Calculated properties

lithium superoxide (#14) / PET-MAD-S 1.6 (machine-learned potential) / softest optical mode frequency at q = 0 (negative if unstable): -38.53 1/cm
WMo2S4Te2 (#8), +2% uniaxial strain along [010], other dimensions held / r2SCAN+D3(BJ) / softest optical mode frequency at q = 0 (negative if unstable): 89.45 1/cm
Sc3C2 (P-3m1) / hybrid DFT (HSE06) / softest optical mode frequency at q = 0 (negative if unstable): 133.3 1/cm
Li2CdSnS4 (I-42m), -1.5% biaxial strain in the (001) plane / DFT (r2SCAN) / softest optical mode frequency at q = 0 (negative if unstable): 72.22 1/cm / one-third of the trace of the high-frequency dielectric tensor: 4.665 / static refractive index n(0) averaged over directions: 2.160 / birefringence (n_e − n_o): -0.077
Mg3BN3 (P4/mmm), -1.5% biaxial strain in the (001) plane / PET-OMat-S (machine-learned potential) / softest optical mode frequency at q = 0 (negative if unstable): 148.4 1/cm
K2CdCl2Br2 (I4/mmm) / WC / softest optical mode frequency at q = 0 (negative if unstable): 27.05 1/cm
Fr2AgGaF6 (#225), +1.5% biaxial strain in the (111) plane / hybrid DFT (HSE06) / softest optical mode frequency at q = 0 (negative if unstable): 53.80 1/cm
In3GaP3As (Amm2), +1% biaxial strain in the (001) plane / DFT-PBEsol / softest optical mode frequency at q = 0 (negative if unstable): 50.76 1/cm